First-principles data

- Mg4HfTa7N12 (P-31m): DFT (r2SCAN) net magnetization 0.00 μB/atom